Relaxed structures from a DFT study of a neutral Bi atom on Si's site in clean Si(001)-2×1, strained by −1.5% in its plane

They can include metastable forms and reference structures, such as a clean host or a free molecule. Learned potentials proposed many of the starting structures, and made any amorphous part.

A slab (BiH32Si223, net moment 1 μB), relaxed in r2SCAN+rVV10 with the first 64 atoms held:
256
Lattice="15.1441 0 0 0 15.1441 0 0 0 32.5" pbc="T T F"
H 1.122 1.893 6
H 2.664 1.893 6
H 4.908 1.893 6
H 6.45 1.893 6
H 8.694 1.893 6
H 10.236 1.893 6
H 12.48 1.893 6
H 14.022 1.893 6
H 1.122 5.679 6
H 2.664 5.679 6
H 4.908 5.679 6
H 6.45 5.679 6
H 8.694 5.679 6
H 10.236 5.679 6
H 12.48 5.679 6
H 14.022 5.679 6
H 1.122 9.465 6
H 2.664 9.465 6
H 4.908 9.465 6
H 6.45 9.465 6
H 8.694 9.465 6
H 10.236 9.465 6
H 12.48 9.465 6
H 14.022 9.465 6
H 1.122 13.251 6
H 2.664 13.251 6
H 4.908 13.251 6
H 6.45 13.251 6
H 8.694 13.251 6
H 10.236 13.251 6
H 12.48 13.251 6
H 14.022 13.251 6
Si 0 1.893 6.98
Si 3.786 1.893 6.98
Si 7.572 1.893 6.98
Si 11.358 1.893 6.98
Si 0 5.679 6.98
Si 3.786 5.679 6.98
Si 7.572 5.679 6.98
Si 11.358 5.679 6.98
Si 0 9.465 6.98
Si 3.786 9.465 6.98
Si 7.572 9.465 6.98
Si 11.358 9.465 6.98
Si 0 13.251 6.98
Si 3.786 13.251 6.98
Si 7.572 13.251 6.98
Si 11.358 13.251 6.98
Si 0 0 8.354
Si 3.786 0 8.354
Si 7.572 0 8.354
Si 11.358 0 8.354
Si 0 3.786 8.354
Si 3.786 3.786 8.354
Si 7.572 3.786 8.354
Si 11.358 3.786 8.354
Si 0 7.572 8.354
Si 3.786 7.572 8.354
Si 7.572 7.572 8.354
Si 11.358 7.572 8.354
Si 0 11.358 8.354
Si 3.786 11.358 8.354
Si 7.572 11.358 8.354
Si 11.358 11.358 8.354
Si 1.894 0 9.722
Si 5.679 0 9.73
Si 9.465 0 9.722
Si 13.251 0 9.729
Si 1.893 3.786 9.722
Si 5.679 3.786 9.73
Si 9.465 3.786 9.722
Si 13.251 3.786 9.73
Si 1.893 7.572 9.722
Si 5.679 7.572 9.73
Si 9.465 7.572 9.722
Si 13.251 7.572 9.73
Si 1.893 11.358 9.722
Si 5.679 11.358 9.73
Si 9.465 11.358 9.722
Si 13.251 11.358 9.729
Si 1.894 1.893 11.093
Si 5.68 1.893 11.106
Si 9.465 1.893 11.093
Si 13.251 1.893 11.107
Si 1.894 5.679 11.092
Si 5.679 5.679 11.106
Si 9.464 5.679 11.092
Si 13.25 5.679 11.106
Si 1.894 9.465 11.093
Si 5.68 9.465 11.106
Si 9.465 9.465 11.093
Si 13.251 9.465 11.107
Si 1.894 13.251 11.093
Si 5.679 13.251 11.106
Si 9.464 13.251 11.092
Si 13.249 13.251 11.105
Si 0.009 1.892 12.473
Si 3.78 1.893 12.474
Si 7.58 1.892 12.474
Si 11.349 1.893 12.474
Si 0.008 5.679 12.472
Si 3.778 5.679 12.474
Si 7.58 5.679 12.474
Si 11.349 5.679 12.473
Si 0.009 9.466 12.473
Si 3.779 9.466 12.474
Si 7.58 9.465 12.474
Si 11.349 9.466 12.474
Si 0.007 13.251 12.469
Si 3.78 13.251 12.474
Si 7.58 13.251 12.473
Si 11.348 13.251 12.473
Si 3.773 0 13.848
Si 7.582 -0.001 13.848
Si 11.339 -0.001 13.848
Si 0.017 3.786 13.846
Si 3.777 3.786 13.848
Si 7.589 3.786 13.848
Si 11.347 3.787 13.848
Si 0.009 7.572 13.846
Si 3.77 7.573 13.849
Si 7.58 7.572 13.849
Si 11.339 7.573 13.847
Si 0.016 11.36 13.845
Si 3.78 11.358 13.85
Si 7.589 11.358 13.848
Si 11.346 11.36 13.848
Si 0.01 15.141 13.845
Si 1.897 3.786 15.247
Si 5.684 3.786 15.196
Si 9.468 3.786 15.25
Si 13.256 3.787 15.193
Si 1.888 7.572 15.247
Si 5.675 7.573 15.199
Si 13.245 7.574 15.192
Si 1.897 11.361 15.244
Si 5.687 11.358 15.2
Si 13.255 11.361 15.193
Si 1.89 15.14 15.244
Si 5.678 15.142 15.2
Si 13.246 15.143 15.192
Si 9.459 -0.001 15.25
Si 9.459 7.573 15.25
Si 9.467 11.359 15.251
Si 1.888 1.889 16.625
Si 5.682 1.893 16.561
Si 9.464 1.893 16.634
Si 13.249 1.891 16.554
Si 1.893 5.679 16.633
Si 5.679 5.678 16.561
Si 9.462 5.679 16.635
Si 13.25 5.681 16.555
Si 1.886 9.469 16.627
Si 5.681 9.465 16.565
Si 9.459 9.465 16.636
Si 13.245 9.468 16.554
Si 5.686 13.25 16.567
Si 1.905 13.25 16.634
Si 9.465 13.251 16.638
Si 13.254 13.253 16.559
Si 3.818 1.881 17.959
Si 7.536 1.895 17.977
Si 11.397 1.891 17.968
Si 15.103 1.89 17.964
Si 3.824 5.679 17.971
Si 7.532 5.68 17.976
Si 11.396 5.682 17.967
Si 15.104 5.68 17.967
Si 3.815 9.474 17.963
Si 7.533 9.464 17.983
Si 11.392 9.47 17.968
Si 15.099 9.47 17.964
Si 3.834 13.245 17.982
Si 7.539 13.247 17.984
Si 11.399 13.252 17.97
Si 15.116 13.253 17.963
Si 11.443 0 19.344
Si 3.808 3.772 19.328
Si 11.391 3.787 19.337
Si 15.054 3.783 19.336
Si 3.852 7.584 19.333
Si 11.43 7.576 19.34
Si 15.097 7.576 19.337
Si 11.39 11.362 19.345
Si 15.072 11.363 19.336
Si 15.118 15.142 19.34
Si 3.877 -0.001 19.35
Si 7.544 0.003 19.352
Si 7.496 3.79 19.354
Si 7.535 7.567 19.358
Si 3.836 11.351 19.36
Si 7.5 11.354 19.364
Si 9.5 0.005 20.608
Si 1.857 3.776 20.592
Si 9.448 3.79 20.614
Si 1.905 7.58 20.593
Si 9.495 7.589 20.615
Si 9.448 11.349 20.623
Si 1.872 11.355 20.602
Si 1.927 15.142 20.603
Si 5.717 0.001 20.842
Si 5.634 3.751 20.814
Si 13.216 3.787 20.824
Si 5.685 7.61 20.822
Si 13.268 7.576 20.825
Si 13.23 11.371 20.812
Si 13.289 15.138 20.821
Si 5.664 11.336 20.858
Si 1.827 5.678 21.924
Si 9.495 5.687 21.942
Si 1.899 1.892 21.955
Si 9.486 1.9 21.961
Si 1.902 9.464 21.958
Si 9.437 9.465 21.984
Si 1.899 13.248 21.953
Si 9.47 13.256 21.961
Si 5.485 5.677 22.142
Si 13.264 1.887 22.227
Si 13.233 5.682 22.24
Si 13.274 9.481 22.218
Si 5.686 13.247 22.25
Si 13.253 13.25 22.243
Si 5.691 1.889 22.271
Si 5.726 9.458 22.307
Si 3.686 1.774 23.523
Si 11.289 1.755 23.506
Si 0.102 2 23.503
Si 7.707 1.967 23.518
Si 0.07 5.565 23.503
Si 11.248 5.729 23.52
Si 3.583 5.792 23.489
Si 3.693 9.341 23.514
Si 11.29 9.441 23.476
Si 0.105 9.585 23.504
Si 0.105 13.136 23.503
Si 7.675 13.124 23.518
Si 3.688 13.353 23.509
Si 11.261 13.363 23.511
Si 7.736 9.46 23.576
Bi 7.579 5.737 23.776
Si 2.754 3.767 24.245
Si 0.972 7.572 24.244
Si 0.992 15.14 24.249
Si 8.596 15.104 24.231
Si 10.372 3.717 24.287
Si 2.798 11.346 24.252
Si 10.328 11.387 24.263
Si 10.489 7.623 24.677
Si 0.546 3.783 25.005
Si 3.179 7.566 25.011
Si 8.127 11.337 24.987
Si 0.585 11.36 25.006
Si 3.202 15.132 25.008
Si 10.799 15.135 25.014
Si 8.228 3.544 25.227
Si 8.174 7.874 25.314

A slab (BiH32Si223, net moment 1 μB), relaxed in r2SCAN+rVV10 with the first 64 atoms held:
256
Lattice="15.1441 0 0 0 15.1441 0 0 0 32.5" pbc="T T F"
H 1.122 1.893 6
H 2.664 1.893 6
H 4.908 1.893 6
H 6.45 1.893 6
H 8.694 1.893 6
H 10.236 1.893 6
H 12.48 1.893 6
H 14.022 1.893 6
H 1.122 5.679 6
H 2.664 5.679 6
H 4.908 5.679 6
H 6.45 5.679 6
H 8.694 5.679 6
H 10.236 5.679 6
H 12.48 5.679 6
H 14.022 5.679 6
H 1.122 9.465 6
H 2.664 9.465 6
H 4.908 9.465 6
H 6.45 9.465 6
H 8.694 9.465 6
H 10.236 9.465 6
H 12.48 9.465 6
H 14.022 9.465 6
H 1.122 13.251 6
H 2.664 13.251 6
H 4.908 13.251 6
H 6.45 13.251 6
H 8.694 13.251 6
H 10.236 13.251 6
H 12.48 13.251 6
H 14.022 13.251 6
Si 0 1.893 6.98
Si 3.786 1.893 6.98
Si 7.572 1.893 6.98
Si 11.358 1.893 6.98
Si 0 5.679 6.98
Si 3.786 5.679 6.98
Si 7.572 5.679 6.98
Si 11.358 5.679 6.98
Si 0 9.465 6.98
Si 3.786 9.465 6.98
Si 7.572 9.465 6.98
Si 11.358 9.465 6.98
Si 0 13.251 6.98
Si 3.786 13.251 6.98
Si 7.572 13.251 6.98
Si 11.358 13.251 6.98
Si 0 0 8.354
Si 3.786 0 8.354
Si 7.572 0 8.354
Si 11.358 0 8.354
Si 0 3.786 8.354
Si 3.786 3.786 8.354
Si 7.572 3.786 8.354
Si 11.358 3.786 8.354
Si 0 7.572 8.354
Si 3.786 7.572 8.354
Si 7.572 7.572 8.354
Si 11.358 7.572 8.354
Si 0 11.358 8.354
Si 3.786 11.358 8.354
Si 7.572 11.358 8.354
Si 11.358 11.358 8.354
Si 1.893 0 9.723
Si 5.679 0 9.729
Si 9.465 0 9.723
Si 13.251 0.001 9.729
Si 1.893 3.786 9.723
Si 5.679 3.786 9.73
Si 9.465 3.786 9.723
Si 13.251 3.786 9.73
Si 1.893 7.572 9.722
Si 5.679 7.572 9.73
Si 9.465 7.572 9.723
Si 13.251 7.572 9.73
Si 1.893 11.358 9.723
Si 5.679 11.358 9.729
Si 9.465 11.358 9.723
Si 13.251 11.357 9.729
Si 1.893 1.893 11.093
Si 5.679 1.893 11.106
Si 9.465 1.893 11.093
Si 13.251 1.894 11.107
Si 1.893 5.679 11.093
Si 5.679 5.679 11.107
Si 9.465 5.679 11.093
Si 13.251 5.679 11.106
Si 1.893 9.465 11.093
Si 5.679 9.465 11.106
Si 9.465 9.465 11.093
Si 13.251 9.464 11.107
Si 1.893 13.251 11.093
Si 5.679 13.251 11.105
Si 9.465 13.251 11.093
Si 13.251 13.251 11.102
Si 0.008 1.893 12.474
Si 3.779 1.893 12.473
Si 7.58 1.892 12.474
Si 11.35 1.893 12.475
Si 0.008 5.679 12.473
Si 3.778 5.68 12.474
Si 7.58 5.679 12.474
Si 11.35 5.679 12.474
Si 0.008 9.465 12.474
Si 3.778 9.465 12.474
Si 7.579 9.465 12.474
Si 11.35 9.465 12.474
Si 0.005 13.251 12.47
Si 3.779 13.251 12.473
Si 7.579 13.25 12.473
Si 11.353 13.251 12.47
Si 3.772 0 13.847
Si 7.58 -0.001 13.848
Si 0.016 3.787 13.847
Si 3.777 3.787 13.847
Si 7.59 3.786 13.847
Si 11.349 3.787 13.849
Si 0.009 7.572 13.848
Si 3.77 7.573 13.849
Si 7.581 7.572 13.849
Si 11.341 7.572 13.849
Si 0.014 11.359 13.845
Si 3.778 11.358 13.848
Si 7.587 11.358 13.848
Si 11.35 11.36 13.846
Si 0.007 15.141 13.845
Si 11.344 15.142 13.846
Si 13.248 0.001 15.198
Si 1.897 3.786 15.248
Si 5.684 3.786 15.195
Si 9.469 3.787 15.249
Si 13.257 3.786 15.197
Si 1.889 7.573 15.249
Si 5.675 7.575 15.198
Si 9.46 7.573 15.25
Si 13.247 7.573 15.197
Si 1.895 11.363 15.243
Si 5.683 11.357 15.199
Si 9.471 11.363 15.244
Si 13.255 11.357 15.197
Si 1.888 15.138 15.241
Si 5.675 15.142 15.199
Si 9.462 15.138 15.243
Si 1.886 1.886 16.622
Si 5.681 1.894 16.56
Si 9.474 1.887 16.624
Si 13.252 1.894 16.564
Si 1.893 5.679 16.635
Si 5.683 5.679 16.559
Si 9.464 5.68 16.637
Si 13.25 5.679 16.56
Si 1.886 9.472 16.626
Si 5.681 9.465 16.567
Si 9.47 9.472 16.627
Si 13.248 9.464 16.563
Si 5.679 13.249 16.565
Si 1.898 13.25 16.634
Si 9.46 13.25 16.635
Si 13.25 13.251 16.56
Si 3.813 1.878 17.957
Si 7.546 1.883 17.959
Si 11.396 1.892 17.974
Si 15.109 1.892 17.973
Si 3.828 5.682 17.969
Si 7.532 5.682 17.977
Si 11.395 5.68 17.973
Si 15.106 5.678 17.972
Si 3.813 9.479 17.963
Si 7.546 9.48 17.968
Si 11.393 9.466 17.975
Si 15.105 9.467 17.972
Si 3.826 13.248 17.979
Si 7.531 13.246 17.98
Si 11.392 13.25 17.968
Si 15.11 13.25 17.965
Si 7.534 0 19.347
Si 3.795 3.774 19.322
Si 7.533 3.774 19.332
Si 11.389 3.788 19.346
Si 15.067 3.787 19.348
Si 3.842 7.585 19.332
Si 7.573 7.586 19.338
Si 11.429 7.57 19.349
Si 15.107 7.572 19.345
Si 11.38 11.362 19.346
Si 15.064 11.362 19.344
Si 11.43 15.14 19.343
Si 15.107 15.139 19.343
Si 3.867 0 19.352
Si 3.828 11.357 19.362
Si 7.496 11.359 19.366
Si 1.866 3.783 20.62
Si 9.454 3.795 20.638
Si 1.911 7.572 20.616
Si 9.503 7.574 20.641
Si 9.441 11.349 20.629
Si 1.866 11.357 20.608
Si 1.916 15.138 20.605
Si 9.484 15.142 20.604
Si 5.654 3.63 20.738
Si 13.222 3.782 20.825
Si 13.274 7.574 20.826
Si 5.707 7.739 20.753
Si 13.217 11.369 20.816
Si 5.708 15.134 20.841
Si 13.274 15.131 20.821
Si 5.654 11.361 20.86
Si 1.884 1.885 21.958
Si 9.473 1.886 21.958
Si 1.855 5.68 21.971
Si 9.484 5.681 21.994
Si 1.889 9.465 21.963
Si 9.427 9.465 21.985
Si 1.89 13.248 21.962
Si 9.459 13.257 21.961
Si 13.238 1.879 22.225
Si 13.258 5.678 22.235
Si 13.248 9.478 22.219
Si 5.69 1.861 22.281
Si 5.718 9.499 22.317
Si 13.233 13.247 22.251
Si 5.682 13.257 22.257
Bi 5.756 5.678 22.422
Si 3.662 1.804 23.519
Si 11.26 1.758 23.5
Si 0.077 1.979 23.493
Si 7.705 2.025 23.528
Si 0.071 5.557 23.527
Si 11.302 5.721 23.527
Si 3.672 9.359 23.518
Si 11.268 9.435 23.487
Si 0.083 9.584 23.492
Si 0.089 13.129 23.507
Si 7.672 13.14 23.522
Si 3.685 13.378 23.515
Si 11.239 13.366 23.517
Si 7.73 9.421 23.579
Si 3.45 5.836 23.701
Si 8.027 5.728 23.806
Si 2.786 11.374 24.245
Si 8.569 -0.001 24.258
Si 10.404 3.742 24.314
Si 2.694 3.755 24.346
Si 0.925 7.583 24.286
Si 10.318 11.383 24.279
Si 0.982 15.13 24.252
Si 10.471 7.592 24.661
Si 3.192 0.011 25.011
Si 10.781 0 25.015
Si 0.471 3.746 25.019
Si 8.11 11.321 24.972
Si 0.575 11.352 25.002
Si 8.223 3.752 25.094
Si 3.106 7.672 25.123
Si 8.15 7.653 25.136

A slab (BiH32Si223, net moment 1 μB), relaxed in r2SCAN+rVV10 with the first 64 atoms held:
256
Lattice="15.1441 0 0 0 15.1441 0 0 0 32.5" pbc="T T F"
H 1.122 1.893 6
H 2.664 1.893 6
H 4.908 1.893 6
H 6.45 1.893 6
H 8.694 1.893 6
H 10.236 1.893 6
H 12.48 1.893 6
H 14.022 1.893 6
H 1.122 5.679 6
H 2.664 5.679 6
H 4.908 5.679 6
H 6.45 5.679 6
H 8.694 5.679 6
H 10.236 5.679 6
H 12.48 5.679 6
H 14.022 5.679 6
H 1.122 9.465 6
H 2.664 9.465 6
H 4.908 9.465 6
H 6.45 9.465 6
H 8.694 9.465 6
H 10.236 9.465 6
H 12.48 9.465 6
H 14.022 9.465 6
H 1.122 13.251 6
H 2.664 13.251 6
H 4.908 13.251 6
H 6.45 13.251 6
H 8.694 13.251 6
H 10.236 13.251 6
H 12.48 13.251 6
H 14.022 13.251 6
Si 0 1.893 6.98
Si 3.786 1.893 6.98
Si 7.572 1.893 6.98
Si 11.358 1.893 6.98
Si 0 5.679 6.98
Si 3.786 5.679 6.98
Si 7.572 5.679 6.98
Si 11.358 5.679 6.98
Si 0 9.465 6.98
Si 3.786 9.465 6.98
Si 7.572 9.465 6.98
Si 11.358 9.465 6.98
Si 0 13.251 6.98
Si 3.786 13.251 6.98
Si 7.572 13.251 6.98
Si 11.358 13.251 6.98
Si 0 0 8.354
Si 3.786 0 8.354
Si 7.572 0 8.354
Si 11.358 0 8.354
Si 0 3.786 8.354
Si 3.786 3.786 8.354
Si 7.572 3.786 8.354
Si 11.358 3.786 8.354
Si 0 7.572 8.354
Si 3.786 7.572 8.354
Si 7.572 7.572 8.354
Si 11.358 7.572 8.354
Si 0 11.358 8.354
Si 3.786 11.358 8.354
Si 7.572 11.358 8.354
Si 11.358 11.358 8.354
Si 1.893 0 9.723
Si 5.679 0 9.729
Si 9.465 0 9.723
Si 13.251 0.001 9.729
Si 1.893 3.786 9.723
Si 5.679 3.786 9.73
Si 9.465 3.786 9.723
Si 13.251 3.786 9.73
Si 1.893 7.572 9.722
Si 5.679 7.572 9.729
Si 9.465 7.572 9.723
Si 13.251 7.572 9.73
Si 1.893 11.358 9.723
Si 5.679 11.358 9.729
Si 9.465 11.358 9.723
Si 13.251 11.357 9.729
Si 1.892 1.893 11.093
Si 5.679 1.893 11.106
Si 9.465 1.893 11.093
Si 13.251 1.894 11.107
Si 1.893 5.679 11.093
Si 5.679 5.679 11.106
Si 9.466 5.679 11.093
Si 13.251 5.679 11.106
Si 1.893 9.465 11.093
Si 5.679 9.465 11.106
Si 9.465 9.465 11.093
Si 13.251 9.464 11.107
Si 1.893 13.251 11.093
Si 5.679 13.251 11.105
Si 9.465 13.251 11.093
Si 13.251 13.251 11.101
Si 0.008 1.893 12.474
Si 3.778 1.893 12.473
Si 7.58 1.893 12.474
Si 11.35 1.894 12.475
Si 0.007 5.68 12.474
Si 3.778 5.68 12.473
Si 7.58 5.679 12.474
Si 11.351 5.68 12.474
Si 0.008 9.465 12.474
Si 3.778 9.466 12.472
Si 7.58 9.465 12.473
Si 11.35 9.465 12.475
Si 0.005 13.251 12.47
Si 3.779 13.25 12.472
Si 7.579 13.25 12.473
Si 11.353 13.25 12.47
Si 3.776 -0.001 13.846
Si 7.588 -0.001 13.848
Si 0.009 3.787 13.849
Si 3.769 3.787 13.847
Si 7.582 3.786 13.848
Si 11.342 3.788 13.849
Si 0.015 7.572 13.85
Si 3.776 7.573 13.847
Si 7.59 7.572 13.848
Si 11.35 7.572 13.85
Si 0.007 11.359 13.846
Si 3.772 11.358 13.847
Si 7.581 11.358 13.848
Si 11.345 11.36 13.847
Si 0.011 15.142 13.846
Si 11.351 15.142 13.845
Si 13.253 0 15.2
Si 1.889 3.787 15.248
Si 5.674 3.785 15.195
Si 9.46 3.787 15.25
Si 13.247 3.787 15.198
Si 1.898 7.573 15.248
Si 5.684 7.576 15.195
Si 13.255 7.573 15.201
Si 1.888 11.362 15.242
Si 5.675 11.358 15.199
Si 9.463 11.362 15.244
Si 13.248 11.356 15.198
Si 1.893 15.138 15.24
Si 5.682 15.142 15.196
Si 9.472 15.138 15.243
Si 9.47 7.573 15.25
Si 1.882 1.886 16.621
Si 5.677 1.892 16.559
Si 9.473 1.886 16.624
Si 13.246 1.896 16.564
Si 1.892 5.68 16.634
Si 5.682 5.681 16.556
Si 9.468 5.68 16.637
Si 13.249 5.679 16.564
Si 1.887 9.472 16.626
Si 5.684 9.464 16.565
Si 9.476 9.471 16.628
Si 13.252 9.465 16.568
Si 9.462 13.25 16.634
Si 13.25 13.249 16.562
Si 1.896 13.251 16.632
Si 5.679 13.251 16.564
Si 3.81 1.877 17.956
Si 7.544 1.875 17.956
Si 11.392 1.899 17.978
Si 15.105 1.892 17.97
Si 3.829 5.682 17.968
Si 7.532 5.683 17.971
Si 11.395 5.679 17.979
Si 15.107 5.682 17.974
Si 3.816 9.482 17.96
Si 7.55 9.479 17.965
Si 11.397 9.468 17.98
Si 15.11 9.464 17.978
Si 7.532 13.25 17.978
Si 11.392 13.245 17.97
Si 15.11 13.248 17.966
Si 3.825 13.252 17.977
Si 3.828 3.773 19.321
Si 7.569 3.77 19.318
Si 15.098 3.787 19.343
Si 3.796 7.587 19.328
Si 7.537 7.585 19.337
Si 15.108 11.361 19.347
Si 11.391 15.14 19.335
Si 15.068 15.139 19.34
Si 3.824 0.001 19.355
Si 11.423 3.791 19.362
Si 11.396 7.572 19.351
Si 15.066 7.57 19.356
Si 3.87 11.361 19.357
Si 7.542 11.36 19.358
Si 11.427 11.36 19.357
Si 7.494 15.142 19.354
Si 1.867 0 20.607
Si 1.902 3.789 20.612
Si 9.481 3.791 20.641
Si 1.867 7.578 20.627
Si 9.46 7.571 20.637
Si 9.485 11.349 20.632
Si 1.919 11.361 20.607
Si 9.445 15.139 20.604
Si 5.705 3.615 20.722
Si 5.658 7.74 20.741
Si 13.274 3.791 20.836
Si 13.225 7.574 20.838
Si 5.712 11.37 20.846
Si 13.276 11.361 20.828
Si 5.653 15.13 20.847
Si 13.223 15.131 20.812
Si 1.887 1.896 21.955
Si 9.473 1.881 21.956
Si 1.853 5.676 21.972
Si 9.538 5.681 21.992
Si 1.89 9.475 21.967
Si 9.491 9.461 21.984
Si 1.896 13.253 21.961
Si 9.464 13.256 21.964
Si 13.25 1.875 22.215
Si 13.233 9.475 22.242
Si 13.247 13.253 22.242
Si 5.688 1.861 22.285
Si 13.241 5.682 22.255
Si 5.706 9.504 22.295
Si 5.692 13.25 22.263
Bi 5.73 5.669 22.392
Si 0.086 1.774 23.488
Si 7.714 1.811 23.528
Si 3.662 2.004 23.517
Si 11.276 1.973 23.49
Si 11.286 5.608 23.547
Si 0.067 5.801 23.528
Si 7.72 9.344 23.545
Si 0.079 9.374 23.499
Si 11.255 9.529 23.515
Si 3.672 9.56 23.521
Si 3.691 13.127 23.515
Si 11.259 13.135 23.513
Si 0.097 13.366 23.506
Si 7.684 13.381 23.526
Si 3.441 5.53 23.704
Si 7.992 5.875 23.762
Si 8.581 11.372 24.245
Si 2.79 15.128 24.246
Si 0.927 3.777 24.282
Si 0.988 11.365 24.254
Si 10.367 15.132 24.255
Si 8.695 3.761 24.351
Si 2.702 7.615 24.355
Si 10.588 7.579 24.592
Si 0.581 0.005 24.996
Si 8.159 0.017 25.024
Si 10.913 3.751 24.993
Si 0.479 7.607 25.023
Si 10.786 11.343 24.976
Si 3.199 11.351 25.014
Si 3.11 3.691 25.127
Si 8.275 7.694 25.202
